Calculated properties

Calculations on Ag2S3 (space group Fdd2) with r²SCAN+rVV10 and r²SCAN yield a strongest Raman line of 244 cm-1, a strongest Raman line percent of area of 21, a strongest Raman line efficiency of 2100 ×10⁻⁹ per cm per sr, a total Raman efficiency of 9800 ×10⁻⁹ per cm per sr and a mean electronic permittivity of 7.10.

With r²SCAN with spin–orbit coupling, we obtain for holes in CdZn4Te5 (space group P3m1) a Seebeck coefficient at 600 K (doping 1e+18 per cm³) of 431 μV/K, a Seebeck coefficient at 600 K (doping 1e+19 per cm³) of 240 μV/K and a Seebeck coefficient at 600 K (doping 1e+20 per cm³) of 109 μV/K.